4H-carborundum, mercury substitutional on silicon (HgSi), 4H polytype, charge 0, spin 1, on the hexagonal site of Si, about Cs symmetry, nucleus: Si with 4 C at 1.85 to 1.89 Å, 1.85 Å from the atom with the most spin, mean of 4 alike by DFT-HSE06 (remark: the isotropic part lacks core polarization) → weakest principal silicon-29 hyperfine coupling 9.57 MHz, intermediate-magnitude principal value of the ²⁹Si hyperfine tensor 10.0 MHz, largest-magnitude principal value of the ²⁹Si hyperfine tensor 10.4 MHz
diamond cubic elemental silicon, substitutional platinum adjacent to substitutional selenium (PtSi–SeSi), charge +1, spin 1/2, about C1 symmetry, nucleus: Si with 1 Pt at 2.32 Å and 3 Si at 2.33 to 2.41 Å, 2.32 Å from the atom with the most spin by DFT-HSE06 (remark: sensitive to the k-mesh; rough, as it's sensitive to the k-mesh; the isotropic part lacks core polarization) → weakest principal silicon-29 hyperfine coupling -37.5 MHz, intermediate-magnitude principal value of the ²⁹Si hyperfine tensor -39.5 MHz, largest-magnitude principal value of the ²⁹Si hyperfine tensor -68.1 MHz